DFT results

| Crystal | Space group | System | Functional | Remark | Result |
|---|---|---|---|---|---|
| Cd₃HgSTe₃ | R3m | on the lattice of Pb3HgSTe3 | GGA-PBEsol | - | average distance from each atom to its closest neighbor 2.809 Å; avg. NN distance at the Cd site (6 neighbors) 3.133 Å |
| Si₅Ge₃Sn₂ | Cm | +1.5% uniaxial strain along [001], other dimensions held | r²SCAN | - | average distance from each atom to its closest neighbor 2.438 Å; d_min(Sn–first shell) 2.592 Å; distance from Sn to its farthest first-shell neighbor 2.645 Å |
| ScMn₅ | P6/mmm | on the lattice of ScCo5 | GGA-PBEsol | - | average distance from each atom to its closest neighbor 2.415 Å; average distance from the Mn site to the atoms in its nearest-neighbour shell 2.367 Å |
| HfNbPtS6 | P3m1 | -4.5% biaxial strain in the (0001) plane, other dimensions held | r2SCAN+D3(BJ) | - | average distance from each atom to its closest neighbor 2.430 Å; d_min(Nb–first shell) 2.465 Å; distance from Nb to its farthest first-shell neighbor 2.465 Å |
| Rb3AlF6 | I4/mmm | on the lattice of Cs3AlF6 | HSE | - | average distance from each atom to its closest neighbor 2.164 Å; average distance from the Rb site to the atoms in its nearest-neighbour shell 2.896 Å |
| Mg₂In₂Se₃Te₂ | P-3m1 | on the lattice of Mg2In2S3Te2 | r2SCAN+D3(BJ) | - | average distance from each atom to its closest neighbor 2.612 Å; average distance from the Se site to the atoms in its nearest-neighbour shell 2.685 Å |
| CrRuFeGa | F-43m | on the lattice of CrRuFeAl | r²SCAN | - | average distance from each atom to its closest neighbor 2.538 Å; avg. NN distance at the Ga site (8 neighbors) 2.538 Å |
| Hg3Bi3Te5Se | Cm | - | r²SCAN | - | average distance from each atom to its closest neighbor 2.913 Å; unit-cell parameter a 7.609 Å; b lattice parameter 13.37 Å; cell parameter along the c axis 7.719 Å; lattice parameter β (conventional cell) 103.8 degrees; avg. NN distance at the Hg site (6 neighbors) 3.215 Å |
| Hg3Cd2S5 | R3m | on the lattice of Hg3Zn2S5 | HSE | - | average distance from each atom to its closest neighbor 2.478 Å; avg. NN distance at the Cd site (4 neighbors) 2.474 Å |
| InAl₃N₂P₂ | P3m1 | on the lattice of GaAl3N2P2 | r²SCAN | - | average distance from each atom to its closest neighbor 2.079 Å; avg. NN distance at the In site (4 neighbors) 2.132 Å |
| MnPtCuAl | F-43m | spins up-up-down-down | GGA-PBEsol | - | average distance from each atom to its closest neighbor 2.596 Å |
| PtZnPb₂O₆ | R3 | on the lattice of PtNiPb2O6 | r²SCAN | - | average distance from each atom to its closest neighbor 2.076 Å; avg. NN distance at the Zn site (6 neighbors) 2.113 Å |
| La₂IrIn₈ | P4/mmm | +2% uniaxial strain along [110], other dimensions held | r²SCAN | - | average distance from each atom to its closest neighbor 3.094 Å; d_min(In–first shell) 2.801 Å; distance from In to its farthest first-shell neighbor 3.413 Å |
| Ga₂AlAs₂Bi | P3m1 | on the lattice of Ga2AlAs2Sb | r²SCAN | - | average distance from each atom to its closest neighbor 2.493 Å; avg. NN distance at the Bi site (4 neighbors) 2.636 Å |
| YScTa₂O₈ | I-4 | on the lattice of YLuTa2O8 | HSE | - | average distance from each atom to its closest neighbor 1.954 Å; avg. NN distance at the Sc site (8 neighbors) 2.298 Å |
| TaNbO₅ | Pm | +2.4% biaxial strain in the (001) plane, other dimensions held | r²SCAN | - | average distance from each atom to its closest neighbor 1.958 Å; d_min(Ta–first shell) 1.952 Å; distance from Ta to its farthest first-shell neighbor 2.162 Å |
| Li2CaAg2P2 | R-3m | -2.4% biaxial strain in the (10-10) plane, other dimensions held | r²SCAN | - | average distance from each atom to its closest neighbor 2.562 Å; d_min(Li–first shell) 2.494 Å; distance from Li to its farthest first-shell neighbor 3.295 Å |
| C₅H₇Br₂N₅ | Pnma | on the lattice of C5H7Cl2N5 | HSE06+D3 | - | average distance from each atom to its closest neighbor 1.220 Å; average distance from the Br site to the atoms in its nearest-neighbour shell 2.156 Å |
| Ba₂Li₆In | P-3m1 | +3% uniaxial strain along [0001], other dimensions held | r²SCAN | doubtful: the k-mesh, or the interpolation on it, may be too coarse | average distance from each atom to its closest neighbor 3.186 Å; d_min(Li–first shell) 3.061 Å |
| ZrS2O6 | P-3m1 | on the lattice of ZrSe2O6 | r2SCAN+D3(BJ) | - | average distance from each atom to its closest neighbor 1.601 Å; avg. NN distance at the S site (3 neighbors) 1.538 Å |
| SnTiBr₆ | C2/m | on the lattice of SnZrBr6 | HSE06+D3 | - | average distance from each atom to its closest neighbor 2.571 Å; avg. NN distance at the Ti site (6 neighbors) 2.517 Å |
| CsRb₂Au₃Sb₂ | R-3m | on the lattice of CsK2Au3Sb2 | HSE | - | average distance from each atom to its closest neighbor 3.078 Å; avg. NN distance at the Rb site (14 neighbors) 3.798 Å |
| PbBeZn₂S₄ | P3m1 | on the lattice of PbBeZn2Se4 | HSE | - | average distance from each atom to its closest neighbor 2.396 Å; average distance from the S site to the atoms in its nearest-neighbour shell 2.399 Å |
| CuTi₂Sb₃ | P-4m2 | +1.8% shear strain between [100] and [001] | r²SCAN | - | average distance from each atom to its closest neighbor 2.778 Å; d_min(Sb–first shell) 2.676 Å; distance from Sb to its farthest first-shell neighbor 2.996 Å |